| Compound | Space group | Case | Theory | Remark | ²⁷Al isotropic hyperfine coupling constant [MHz] | b(²⁷Al) = (A$_∥$ − A$_{iso}$)/2 [MHz] |
|---|---|---|---|---|---|---|
| 2H-aluminum nitride | - | Tc$_{Al}$ defect, charge +2, spin 1, about C3v symmetry, nucleus: Al with 4 N at 1.86 to 1.96 Å, 3.18 Å from the atom with the most spin, mean of 6 alike | HSE | the isotropic part lacks core polarization | 8.43 | 1.25 |
| alpha-Al2O3 | R-3c | Ge on Al's site next to interstitial O, charge 0, spin 1/2, about C1 symmetry, nucleus: Al with 7 O at 1.85 to 2.15 Å, 1.87 Å from the atom with the most spin | HSE | this charge is never the stable one; the isotropic part lacks core polarization | -29.6 | 0.96 |